Calculated properties

With DFT (r2SCAN), we obtain for the (11-20) surface of CaCu5-type YFe5 [P6/mmm] a specific surface energy of 2.0 J m-2.

Calculations on the (011) surface of Mg₁₁Mn₂O₁₃ (magnesium manganese oxide) [Immm, orthorhombic] with DFT (r2SCAN) yield a specific surface energy of 1.3 J m-2.

Calculations on the (110) surface of strontium gallium tantalate [I4/m, tetragonal] with DFT (r2SCAN) yield a specific surface energy of 1.4 J m-2.

Calculations on the (010) surface of Ba16Cu32O31S [Imm2] with DFT (r2SCAN) yield a specific surface energy of 0.9 J m-2.

Calculations on the (211) surface of Y₁₂Ag₅In intermetallic [Immm, orthorhombic] with DFT (r2SCAN) yield a specific surface energy of 1.1 J m-2.

Calculations on the (111) surface of V5GeSi2 [Fmmm] with DFT (r2SCAN) yield a specific surface energy of 2.2 J m-2.

Calculations on the (210) surface of ZrNb₂N (zirconium niobium nitride) [P4/nmm, tetragonal] with DFT (r2SCAN) yield a specific surface energy of 2.3 J m-2.

Calculations on the (110) surface of ThIrSi₃ (thorium iridium silicide) [I4mm, tetragonal] with DFT (r2SCAN) yield a specific surface energy of 1.5 J m-2.

Calculations on the (101) surface of La2Ni4GeSb3 [P4mm] (no spin) with DFT (r2SCAN) yield a specific surface energy of 1.1 J m-2.

With DFT (r2SCAN), we obtain for the (231) surface of Zr₃As (zirconium arsenide) [P4₂/n, tetragonal] a specific surface energy of 1.8 J m-2.

With r²SCAN+rVV10, we obtain for the (310) surface of luzonite-type Ga₀.₇₅Al₀.₂₅As (remark: perhaps lowered by a distortion) a specific surface energy of 1.1 J m-2.

With DFT (r2SCAN), we obtain for the (011̄2) surface of Ta₆MnAl₆ intermetallic [R3̄m, rhombohedral] a specific surface energy of 2.2 J m-2.

Calculations on the (100) surface of half-Heusler ScNiSb [F4̄3m, cubic] (spin polarisation off) with DFT (r2SCAN) yield a specific surface energy of 1.6 J m-2.

Calculations on the (031) surface of Nd₃Ir intermetallic [Pnma, orthorhombic] with DFT (r2SCAN) yield a specific surface energy of 0.9 J m-2.

Calculations on the (001) surface of TaTeS [P21/m] with vdW-DF3-opt2 yield a specific surface energy of 0.2 J m-2.

With DFT (r2SCAN), we obtain for the (110) surface of Ba2CoMoO6 [Fm-3m] a specific surface energy of 0.9 J m-2.

With r²SCAN+rVV10, we obtain for the (221̄) surface of Ag₃Sn₂Te₄ (silver tin telluride) [C2/c, monoclinic] a specific surface energy of 0.4 J m-2.

Calculations on the (100) surface of In₅Ge (indium germanide) [Cmmm, orthorhombic] with DFT (r2SCAN) yield a specific surface energy of 0.4 J m-2.

With DFT (r2SCAN), we obtain for the (101̄) surface of ScTi₄N₆ (scandium titanium nitride) [C2/m, monoclinic] a specific surface energy of 1.0 J m-2.

Calculations on the (010) surface of ThWSn2 [Pnma] with r²SCAN+rVV10 yield a specific surface energy of 1.0 J m-2.

With DFT (r2SCAN), we obtain for the (011̄2) surface of Sc₂O (scandium oxide) [P3̄m1, trigonal] a specific surface energy of 1.4 J m-2.

Calculations on the (101) surface of Y₁₂Cu₅Sb (yttrium copper antimonide) [Immm, orthorhombic] with DFT (PBEsol) yield a specific surface energy of 1.1 J m-2.

Calculations on the (011̄3) surface of Zr₂CoCuSn₂ intermetallic [P3m1, trigonal] with DFT (r2SCAN) yield a specific surface energy of 1.7 J m-2.

With DFT (r2SCAN), we obtain for the (331) surface of Co₂InSn intermetallic [Fm3̄m, cubic] a specific surface energy of 1.0 J m-2.